Computed values

formula; space group; system; functional; remark; defect formation energy [eV]
Ga5AlAs6; P3m1; V(Ga) (q = 0) (site 2 of 5), 36-atom cell, from the pure elements; MACE-MPA-0 (machine-learned potential); -; 2.44
ZrTiCoSi2; I-4m2; Co(Si) (q = 0), 25-atom cell, from the pure elements; SevenNet-0 (machine-learned potential); -; 0.70
MgZn5O6; Cm; H(i) (q = 0), 24-atom cell, from the pure elements; PBE+D3(BJ); doubtful: it includes the strain energy of another functional's geometry; 1.27
HfZr4C2N3; C2/m; neutral Hf interstitial, 30-atom cell, from the pure elements; revTPSS; doubtful: it includes the strain energy of another functional's geometry; 8.54
rock-salt SnTe; Fm-3m; Cu(i) (q = 0), 32-atom cell, Sn-rich; PBE; -; 1.09
KMo2AgC2; P-6m2; V(Mo) (q = 0), 24-atom cell, from the pure elements; PET-MAD-S 1.6 (machine-learned potential); -; 2.18
ScIn3AlN5; R3m; O(i) (q = 0), 30-atom cell, from the pure elements; r2SCAN; -; -0.87
InAlPSb; Pmm2; V(Sb) (q = 0), 32-atom cell, from the pure elements; PET-OMat-S (machine-learned potential); -; 1.82
CoNi3Si8; Pmmm; V(Si) (q = 0) (next to 2 Co, 2 Ni and 6 Si), 24-atom cell, from the pure elements; MACE-MPA-0 (machine-learned potential); -; 1.30
Chevrel-phase LaMo6S8; -; La(i) (q = 0), 30-atom cell, from the pure elements; r2SCAN; -; -0.16
MoPtNi; Imm2; Pt(Ni) (q = 0), 27-atom cell, from the pure elements; RPBE; doubtful: it includes the strain energy of another functional's geometry; 0.21
GeSb2S2Te2; -; Te(S) (q = 0) (3-fold site) in a sheet, 28-atom cell, from the pure elements; PET-OMat-S (machine-learned potential); -; -0.01
HfZrTi2N4; I-4m2; neutral Ti vacancy (site 2 of 2), 32-atom cell, from the pure elements; MACE-MPA-0 (machine-learned potential); -; 2.60
SnBiSbTe4; R3m; Te(Bi) (q = 0), 28-atom cell, from the pure elements; PET-MAD-S 1.6 (machine-learned potential); doubtful: it includes the strain energy of another functional's geometry; 1.27
WVS4; P-6m2; neutral V-on-W antisite, 24-atom cell, from the pure elements; r2SCAN; doubtful: it includes the strain energy of another functional's geometry; -0.22
ordered Ga0.5Al0.5N; P3m1; Ga(i) (q = 0), 36-atom cell, from the pure elements; PET-OMat-S (machine-learned potential); -; 8.40
ZrTi3N4; Pm-3m; neutral Ti-on-Zr antisite, 32-atom cell, from the pure elements; PBEsol; -; -0.48
Ga2AlAs3; Cm; Ga(Al) (q = 0), 30-atom cell, from the pure elements; MACE-MPA-0 (machine-learned potential); -; 0.28
Co3NiSi8; I4/mmm; O(i) (q = 0), 24-atom cell, from the pure elements; LDA; doubtful; -1.24
FeB-type HfSi; -; Si(Hf) (q = 0), 32-atom cell, Si-rich; AM05; doubtful: it includes the strain energy of another functional's geometry; 2.12
WGeSi; I4mm; neutral N interstitial, 27-atom cell, from the pure elements; PET-OMAD-S (machine-learned potential); -; 2.03
W2Mo2Ge3Si5; Pm; V(Ge) (q = 0) (next to 2 Ge, 1 Mo, 3 Si and 4 W), 24-atom cell, from the pure elements; PET-OMat-S (machine-learned potential); -; 1.41
ordered Hf0.5Zr0.5O2; P2_1; Hf(i) (q = 0), 24-atom cell, from the pure elements; MACE-MPA-0+D3(BJ) (machine-learned potential); -; 4.11
ZrN; P63/mmc; neutral O interstitial, 36-atom cell, Zr-rich; SevenNet-0 (machine-learned potential); -; -0.95
In6PAs4Sb; Pm; neutral In vacancy (next to 2 As and 2 P), 24-atom cell, from the pure elements; PET-MAD-S 1.6 (machine-learned potential); -; 4.15
Na4Ag4SeSTe2; I4mm; V(Na) (q = 0) (next to 4 Ag, 1 Se and 4 Te), 24-atom cell, from the pure elements; LAK; doubtful: it includes the strain energy of another functional's geometry; 2.02
Sr6AlGaN6; P-6; H(i) (q = 0), 28-atom cell, from the pure elements; r2SCAN; -; 0.06
Ga2TeSe; P63mc; neutral Te-on-Se antisite, 72-atom cell, from the pure elements; PET-OMat-S (machine-learned potential); doubtful: it includes the strain energy of another functional's geometry; 0.46
Zn3S2Se; Cm; neutral Zn interstitial, under +1.2% of biaxial strain in the (11-20) plane ({110} on the underlying cubic axes), 24-atom cell, from the pure elements; r2SCAN; doubtful: it includes the strain energy of another functional's geometry; 3.11
IrAuAg2; Pmm2; Ir(Au) (q = 0), 32-atom cell, from the pure elements; PET-MAD-S 1.6 (machine-learned potential); -; 0.54
In7Bi; P-6m2; V(In) (q = 0) (site 3 of 3), 24-atom cell, In-rich; PET-OMAD-S (machine-learned potential); -; 0.49
cubic WO3; -; V(O) (q = 0), 32-atom cell, O-rich; PBEsol; -; 3.53